Computed values

Q: What does ωB97M-V//ωB97X-D3(BJ) give for the process SiHClBr(g) + e⁻ → SiClBr(g) + H⁺(g) + 2e⁻ (remark: not checked against measurements)?
A: The thermochemical threshold energy at 0 K is 15.32 eV.

Q: What does r2SCAN-D4//ωB97X-D3(BJ) give for the gas-phase dissociative electron attachment e⁻ + VO(NH2)3 → V(NH2)3 + O⁻ (remark: not checked against measurements)?
A: The thermochemical threshold energy at 0 K is 5.32 eV.

Q: What does ωB97M-V//ωB97X-D3(BJ) give for the gas-phase dissociative electron attachment e⁻ + Mo(OEt) → Mo⁻ + OEt (remark: not checked against measurements; a structure keeps a stray imaginary mode)?
A: The thermochemical threshold energy at 0 K is 2.37 eV.

Q: What does PBE0-D3(BJ)//ωB97X-D3(BJ) give for Cl⁻ formation from gaseous SiCl$_{3}$(OCH$_{2}$CF$_{3}$) by electron-induced ion-pair dissociation, leaving a rearranged SiCl$_{2}$(OCH$_{2}$CF$_{3}$)⁺ fragment (remark: not checked against measurements)?
A: The thermochemical threshold energy at 0 K is 7.93 eV.

Task: estimate the PBE0-D3(BJ)//ωB97X-D3(BJ) result for the gas-phase dissociative electron attachment e⁻ + S2 → S⁻ + S (parent molecule: disulfur) (remark: not checked against measurements).
Answer: thermochemical threshold energy at 0 K 2.53 eV

Task: estimate the CCSD(T)//ωB97X-D3(BJ) result for the gas-phase ion-pair formation e⁻ + BCl(NEt2) → BCl⁻ + NEt2⁺ (rearranged) + e⁻ (remark: not checked against measurements).
Answer: thermochemical threshold energy at 0 K 8.79 eV

Q: What does CCSD(T)//ωB97X-D3(BJ) give for the gas-phase dissociative electron attachment e⁻ + ZnH(iPr) → ZnH + iPr⁻ (remark: not checked against measurements)?
A: The thermochemical threshold energy at 0 K is 3.08 eV.

Task: estimate the r2SCAN-D4//ωB97X-D3(BJ) result for the process CHF$_{2}$CN(g) + e⁻ → CHFCN(g) + F⁺(g) + 2e⁻ (parent molecule: difluoroacetonitrile).
Answer: thermochemical threshold energy at 0 K 21.82 eV

Task: estimate the r2SCAN-D4//ωB97X-D3(BJ) result for the gas-phase dissociative ionization e⁻ + InMe2(CH2tBu) → InMe(CH2tBu) + CH3⁺ + 2 e⁻ (remark: not checked against measurements).
Answer: thermochemical threshold energy at 0 K 12.58 eV

Q: What does r2SCAN-D4//ωB97X-D3(BJ) give for gas-phase negative ion formation via e⁻ + InCl(NH$_{2}$) → In(NH$_{2}$) + Cl⁻ (remark: not checked against measurements)?
A: The thermochemical threshold energy at 0 K is -1.10 eV.

Task: estimate the PBE0-D3(BJ)//ωB97X-D3(BJ) result for dissociative electron attachment to gas-phase TiF$_{3}$(OH) yielding TiF$_{2}$(OH)⁻ + F (remark: not checked against measurements).
Answer: thermochemical threshold energy at 0 K 5.05 eV

Task: estimate the B2GP-PLYP-D3(BJ)//ωB97X-D3(BJ) result for the gas-phase dissociative ionization e⁻ + SiBr(OMe)3 → Si(OMe)3 + Br⁺ + 2 e⁻ (remark: not checked against measurements).
Answer: thermochemical threshold energy at 0 K 16.05 eV

Task: estimate the B2GP-PLYP-D3(BJ)//ωB97X-D3(BJ) result for gas-phase negative ion formation via e⁻ + TiClBr → TiBr + Cl⁻ (remark: not checked against measurements).
Answer: thermochemical threshold energy at 0 K 1.55 eV

Task: estimate the B2GP-PLYP-D3(BJ)//ωB97X-D3(BJ) result for the gas-phase dissociative electron attachment e⁻ + GaF(NH2) → GaF + NH2⁻ (remark: not checked against measurements).
Answer: thermochemical threshold energy at 0 K 0.57 eV

Q: What does B2GP-PLYP-D3(BJ)//ωB97X-D3(BJ) give for the gas-phase dissociative electron attachment e⁻ + GeHMe2 → GeMe2 + H⁻ (remark: not checked against measurements; a structure keeps a stray imaginary mode)?
A: The thermochemical threshold energy at 0 K is 1.75 eV.

Task: estimate the r2SCAN-D4//ωB97X-D3(BJ) result for the gas-phase DI process e⁻ + InH(NH$_{2}$)$_{2}$ → 2e⁻ + InH(NH$_{2}$)⁺ + NH$_{2}$ (remark: not checked against measurements; a structure keeps a stray imaginary mode).
Answer: thermochemical threshold energy at 0 K 9.66 eV